wurtzite beryllium monoxide (P6₃mc), boron replacing beryllium complexed with boron replacing beryllium, charge -1, C1 symmetry, local vibrational mode: the only one, shared by the defect's B and B
functional: DFT-r2SCAN
fraction of the mode's kinetic energy on the defect B atom that is farther from its nearest O: 0.47
modal KE fraction on the defect B with the smaller d_min(B–O): 0.42
fractional contribution to the mode's kinetic energy from the larger contributor of 2 oxygen atoms 1.52 Å from the defect's boron: 0.03
fractional contribution to the mode's kinetic energy from the smaller contributor of 2 oxygen atoms 1.52 Å from the defect's boron: 0.03
displacement angle θ from the c axis (defect B with the longer nearest-O distance): 76 °

O₂* → 2 O* on Cl-precovered Ru(0001) (5.9 Cl/nm²), 1.02 nm² cell
functional: r2SCAN+rVV10//rev-vdW-DF2
remark: the same calculation in rev-vdW-DF2 missed its lab check on clean surfaces' barriers
E_TS − E_IS, with the adsorbed reactant as initial state: 0.08 eV
E_TS − E(separately adsorbed products): 3.66 eV

the aqueous oxidation of the Ge-Ge bond of GeH(GeH3)2-GeH3 (a cluster model of germanium) by H2O2 with F⁻, 3 further explicit waters, etchant at 1 mol/L, its parts already together, one-step oxidation
functional: ωB97M-V/C-PCM//B3LYP-D4
remark: this method missed its lab check; the change with temperature is unreliable; ωB97M-V's barriers for Ge and SiGe are far above those from measured etch rates
lg(k/s⁻¹) per bond from Eyring theory at 80 °C and c(preassociated etchant) = 1 mol/L: -12.1

α-cristobalite SiO2(101) with 4.9 single silanols per nm², C atom (in C3H9O4Si; bonded to 2 H, O and C) of the adsorbed product of the step O-SiHMe(OEt)* + O3 → O-SiMe(OEt)(OOOH)* (earlier: SiHMe(OEt)2 binds at O-H and loses OEt as EtOH), coverage 0.61 per nm²
functional: r2SCAN on r2SCAN+rVV10 geometries
remark: the product may have lower forms
Bader charge on C in the ground state: 0.51 e
Bader charge of C with the core hole (hole charge included): -0.57 e
number of electrons gained by the adsorbate on core-hole formation from Bader analysis, which overestimates the charge transfer: 0.08

amorphous ternary oxide containing indium and gallium in a mole ratio of 2 to 1, O atom (bonded to 2 In and 1 Ga; 3.58 Å from the defect) at an O vacancy (charge 0; the missing O was bonded to 3 In and 1 Ga; nearest metals In at 2.0 Å, In at 2.1 Å, In at 2.1 Å, Ga at 2.3 Å and Ga at 4.0 Å)
functional: HSE06 on r2SCAN geometries
remark: such values missed their lab check; a learned potential made the glass; it may ionize in a larger cell
¹⁷O QCC (C_Q): 4.85 MHz

isolated Ni adatom at the A-type step (square microfacet) of Rh(111)
functional: transition-state theory on r2SCAN+rVV10 with PBEsol's prefactor
remark: this method missed its lab check on barriers; the slab's magnetism may be an artefact; the prefactor is assumed, and may be tenfold off
k_ex,down per path (T = 25 °C): 1200 s⁻¹
k_ex,down per path (T = 100 °C): 88000 s⁻¹
k_ex,down per path (T = 250 °C): 1.2e+07 s⁻¹
k_ex,down per path (T = 400 °C): 1.8e+08 s⁻¹

substrate-free Hf₀.₅Zr₀.₅O₂ film with a thickness of 6 cation layers, cut parallel to the (001) plane of the polar Pca21 crystal, polar axis c, Hf and Zr in alternate planes, 1×2 cell, with 2 × (OH⁻ added on the positive face and H⁺ added on the negative face), doped with 2 Nd for Hf and 1 O vacancy per 53 Å² cell, dopants in the outermost cation layer at the polarization's negative face
functional: r2SCAN+rVV10
remark: this method missed its lab check; the doped film is only metastable with the dopants in the middle; includes a rearrangement of a face with the dopants in the middle
segregation energy relative to the film centre, negative if favourable: -0.628 eV per Nd

monoclinic zirconium(IV) oxide, arsenic replacing zirconium, net spin 1 μB at charge 0 and 0 μB at charge -1
functional: DFT-HSE06
remark: one charge is never the lowest (negative U); the host also self-traps holes; such energies were too low in their lab check
vertical emission energy for radiative hole capture at charge state -1: 0.83 eV
vertical photoionisation energy for hole release from charge state 0: 3.13 eV

cubic AlSc (Pm3̄m), iron replacing aluminum
functional: DFT-r2SCAN
remark: not checked against measurements
solution energy of Fe relative to bulk Fe and bulk Al: 0.64 eV

reconstructed bare monoclinic HfO₂(001) with O then replaced by 2 F at 11.4 per nm², recoil ejection of HfF from the surface, kick along the outward normal to the group HfF as a whole with ligands that it shared with its neighbours, which has 2 Hf-O, 4 Hf-F and 1 F-Hf bonds to the surface and whose Hf lies 1.22 Å below the highest atom, 1.06 nm² cell at 0 K
functional: r2SCAN molecular dynamics
remark: not checked against measurements; may be off, as the trajectory didn't conserve energy well; it passes close to another atom; the threshold for a recoil of one of its atoms alone could be quite different
threshold recoil energy for ejection of Hf as HfF₄: 19.8 eV

Ga/V co-substituted anatase TiO₂ with 1 Ga and 1 V on the Ti sublattice per 16 f.u., lowest arrangement found, stress-free, space group P1, the ideal anatase cell's axes a ≤ b
functional: DFT (LDA)
remark: the same calculation in r2SCAN+rVV10 missed its lab check; the cell is polar, so this may be a frozen ferroelectric's response
ω_soft (E ∥ a): 252 cm^-1
frequency of the b-polarised soft phonon: 256 cm^-1
soft-mode frequency along the c axis: 344 cm^-1
fraction of the a-axis ionic permittivity due to the soft mode: 0.43
fraction of the b-axis ionic permittivity due to the soft mode: 0.17
relative weight of the soft mode in the phonon part of the permittivity (E ∥ c): 0.30

clean Si(001)-2×1, band of the symmetric Si-H stretch of SiH2 bonded to two Ge (one mode per cell) at the reacting site after the step SiH2(g) → SiH2* (at the two atoms of one dimer (bare Ge and bare Ge)), 2.4 nm² cell
functional: r2SCAN+rVV10
remark: not checked against measurements; the product may have lower forms
per-cell infrared absorption intensity for light polarized normal to the surface: 34 km/mol

anatase TiO₂:Dy,H (1 Dy replacing Ti, 1 interstitial H, 16-formula-unit cell), lowest arrangement found, stress-free, space group Pm
functional: r2SCAN+rVV10
remark: not checked against measurements
effective coordination number of Dy: 5.9
Δr_max(Dy) from the ideal site: 0.01 angstrom
Δr_max(O) from the ideal site: 0.56 angstrom
avg. bond distance for H: 0.972 angstrom
minimum H bond distance d_min: 0.972 angstrom
effective coordination number of H: 1

cubic ordered In₀.₂₅Al₀.₇₅P (P4̄3m), barium replacing indium, an ordered alloy
functional: DFT-r2SCAN
remark: this charge state isn't settled
nearest-neighbour Ba–P distance, charge state +2: 2.97 angstrom
off-center displacement of Ba (charge state +2): 0.87 angstrom

a-ZrO₂-coated a-Al₂O₃, O atom (bonded to 3 Zr at 1.99 to 2.24 Å; 2.4 Å from the defect's centre; 0.7 Å into the amorphous ZrO2 from the interface) at an O vacancy (charge -1; spin moment 1 μB; 1.9 Å into the amorphous ZrO2 from the interface) in a stack
functional: r2SCAN ΔSCF on HSE06 geometries
remark: atoms' shifts narrowly missed their lab check; one small model of the interface; the mean of any spin-split line
O 1s core-level shift with respect to the mean binding energy in the interior of a-ZrO₂ without the defect: -0.13 eV

formation of SiHF₂(SiH₃) and H₂ from HF and SiH₂F(SiH₃) in aqueous solution, undissociated molecules at 1 mol/L in pure water, no explicit solvent
functional: DLPNO-CCSD(T)/CBS//B3LYP-D4 plus ωB97M-V/SMD solvation
remark: checked against only a few measurements; the continuum hydrates HF too weakly
Gibbs free energy of reaction at 25 °C: -107.3 kJ mol⁻¹

amorphous mixed oxide of indium, gallium and zinc in the atomic proportions 1:3:6, Zn atom (neighbours O at 1.88, 1.93 and 1.98 Å; nearest metal Ga at 2.66 Å; 4.66 Å from the defect) with the most spin in its sphere at an O vacancy holding one H (charge 0; as H on metal; the missing O was bonded to 2 Ga and 1 Zn; nearest metals Ga at 1.7 Å, Zn at 2.0 Å, Ga at 2.3 Å, Zn at 3.2 Å and Ga at 3.3 Å)
functional: LAK on r2SCAN geometries
remark: a learned potential made the glass; this form is never the stable one in HSE06
s-orbital spin population in the atom's PAW sphere: 0.072 electrons
p-electron spin moment of the atom within its PAW sphere: 0.080 electrons
d-orbital spin population in the atom's PAW sphere: 0.000 electrons

calcium interstitial in amorphous TiO₂, charge +2, mean over cells
functional: DFT-r2SCAN
remark: a learned potential made the glass
Bader charge on the calcium (Ca) atom before migration: 1.63 e
total spin moment at the initial state (IS) of the hop: 0.0 μ_B
closest-atom distance from Ca at the starting site for migration: 2.22 angstrom
strain energy of the glass in the initial state of migration: 1.49 eV

gaseous GaCl(OMe), name: chloro(methoxo)gallium
functional: G0W0@ωB97X-D3(BJ)//ωB97X-D3(BJ)
remark: not checked against measurements
electron binding energy of occupied level 7, numbered downward from the highest with degenerate levels taken together: 13.3 eV
electron binding energy of occupied level 8, numbered downward from the highest with degenerate levels taken together: 13.9 eV
electron binding energy of occupied level 9, numbered downward from the highest with degenerate levels taken together: 15.4 eV
electron binding energy of occupied level 10, numbered downward from the highest with degenerate levels taken together: 15.7 eV
electron binding energy of occupied level 11, numbered downward from the highest with degenerate levels taken together: 16.5 eV
electron binding energy of occupied level 12, numbered downward from the highest with degenerate levels taken together: 22.3 eV

2H-aluminium nitride, aluminum monovacancy complexed with sulfur replacing nitrogen, charge +1, spin 3/2, about Cs symmetry, nucleus: Al with 4 N at 1.88 to 1.90 Å, 1.9 Å from the atom with the most spin, mean of 2 alike
functional: PBEsol on HSE06 geometries
remark: the ground state is unsure; the isotropic part lacks core polarization
²⁷Al isotropic hyperfine coupling constant: -7.16 MHz
²⁷Al dipolar hyperfine coupling b (A_∥ = a_iso + 2b): 0.35 MHz

ordered Hf₀.₅Zr₀.₅O₂ (Pc), oxygen self-interstitial complexed with silicon replacing hafnium, polar orthorhombic phase, Hf and Zr in alternate (001) planes, charge +1, spin 1/2, about C1 symmetry
functional: r2SCAN on HSE06 geometries
remark: this charge is never the stable one
net unpaired spin on all hafnium atoms combined: 0.01 electrons
net unpaired spin on all oxygen atoms combined: 1.00 electrons
net unpaired spin on all silicon atoms combined: -0.01 electrons
net unpaired spin on all zirconium atoms combined: 0.00 electrons

cubic gold dialuminide (AuAl₂) (Fm3̄m), Arᵢ diffusion, on the way Ar takes a site of Al and pushes that atom out, at the highest saddle for diffusion in three dimensions, Ar next to 2 Au and 4 Al, host Al displaced off the lattice sites
functional: DFT-r2SCAN
lowest of the three local vibrational mode energies of Ar (host atoms fixed): 9 meV
intermediate ħω of the three localized Ar modes in a rigid host lattice: 14 meV
energy of the highest of the three local vibrational modes of Ar in a frozen host lattice: 37 meV

amorphous ternary oxide containing indium and zinc in a mole ratio of 5 to 1, In atom (bonded to 5 O at 2.07 to 2.15 Å), defect-free, quenched sample 3
functional: HSE06 on r2SCAN geometries
remark: such values missed their lab check, which had only other elements; a learned potential made the glass
¹¹⁵In C_Q: 201 MHz

gaseous InMe2(NEt2), name: (diethylamido)dimethylindium
functional: binary-encounter-Bethe (BEB) theory on G0W0 levels//ωB97X-D3(BJ)
remark: not checked against measurements
electron-impact total ionization cross section (TICS) at 8 eV: 0.0729 Å²
electron-impact total ionization cross section (TICS) at 10 eV: 0.584 Å²
electron-impact total ionization cross section (TICS) at 12 eV: 1.51 Å²
electron-impact total ionization cross section (TICS) at 15 eV: 4.20 Å²
electron-impact total ionization cross section (TICS) at 20 eV: 9.97 Å²
electron-impact total ionization cross section (TICS) at 30 eV: 18.2 Å²

the second transition state in the aqueous cleavage of the Si-Si bond of SiH3-SiH3 (a cluster model of silicon) by water, 6 further explicit waters, in pure water, associative path; at this point: Si-Si breaks
functional: ωB97M-V/SMD//B3LYP-D4
Wiberg index of the scissile Si–Si bond to the leaving group: 0.33
IAO atomic charge at the Si centre: 0.87 e
leaving-silicon IAO charge: -0.18 e

clean Al(111) surface, Al atom (in CH3Al; bonded to C, and to 3 Al of the surface) of the adsorbed product of the step AlMe2* → AlMe* + Me* (earlier: AlMe3 monomer dissociates at its bond to Me), coverage 0.91 per nm²
functional: r2SCAN+rVV10
remark: the product may have lower forms
Al-C bond distance: 1.95 angstrom
shortest bond length Al-Al (to the surface): 2.61 Å
longest bond length Al-Al (to the surface): 2.62 Å
z − z(top heavy atom of the adsorbate-free surface): 1.9 angstrom

a free-standing (0001) film of 7 cation layers cut from wurtzite (P63mc) ZnO, 2×2 cell, with 2 × (OH⁻ added on the positive face and H⁺ added on the negative face), doped with 1 Be for Zn per 36 Å² cell, dopants in the middle layers
functional: r2SCAN on r2SCAN+rVV10 geometries
remark: not checked against measurements
solution energy (taking up wurtzite BeO and giving off wurtzite ZnO): 0.716 eV per Be

the gas-phase ligand exchange Ir(hfac)(CO)2 + Al(CH3)3 → Ir(CH3)(CO)2 + Al(hfac)(CH3)2, hfac: hexafluoroacetylacetonate
functional: transition-state theory with Eckart tunneling on r2SCAN-D4//ωB97X-D3(BJ)
remark: not checked against measurements; overstated, as the saddle lies below the reactants; the pair may be trapped as a complex
log10 rate constant (cm3 molecule-1 s-1, 100 °C, high-P limit): -17.5
log10 rate constant (cm3 molecule-1 s-1, 200 °C, high-P limit): -17.1
log10 rate constant (cm3 molecule-1 s-1, 300 °C, high-P limit): -16.8
log10 rate constant (cm3 molecule-1 s-1, 400 °C, high-P limit): -16.6

diamond-cubic germanium, interstitial hydrogen complexed with the vacancy, at the measured lattice, charge -2, spin 1/2, about Cs symmetry, nucleus: Ge with 4 Ge at 2.45 to 2.46 Å, 4.31 Å from the atom with the most spin, mean of 2 alike
functional: DD-PBE0 on HSE06 geometries
remark: probably depends on the cell's size; sensitive to the k-mesh
site spin magnetisation (Voronoi-cell integration): 0.016 electrons

single layer Sn₂SSe of SnS type (upper: Sn and S, lower: Sn and Se), in a form that is relaxed from a start with the two planes slid opposite ways, and the metals close together between the chalcogens, on the polar form's lattice
functional: DFT (LDA)
remark: not checked against measurements
total-energy difference E − E(polar): 331.81 meV per 4-atom cell

fluorinated anatase TiO2(001), with 4.7 terminal F per nm², recoil ejection of F from the surface, kick along the outward normal to the F atom, which has 1 F-Ti bond to the surface and is outermost, 1.28 nm² cell at 0 K, one trajectory after a recoil of 7.188 eV
functional: r2SCAN molecular dynamics
highest force resisting the escape of F from the surface: 3.80 eV/Å
F rise at F_max: 0.62 angstrom
angle between the flight direction and the surface normal as the F comes clear: 28 °
lateral kinetic energy of the F atom as it clears the surface: 0.27 eV
lattice kinetic energy as the departing F atom clears the slab: 0.48 eV
max atomic displacement (slab atoms, at the time of F escape): 0.39 angstrom

[Ga(H₂O)₆]³⁺(aq) + C₆H₈N₃O₂⁻(aq) ⇌ [Ga(C₆H₈N₃O₂)(H₂O)₃]²⁺(aq) + 3 H₂O, ligand, in any protonation state: L-histidinate
functional: PBE0-D3(BJ)/SMD//B3LYP-D4 with 12 explicit outer waters
remark: the same calculation in ωB97M-V/SMD missed its lab check; the method's mean absolute error on like measurements is 3.3 log units
log10 K_assoc at T = 25 °C: 16.3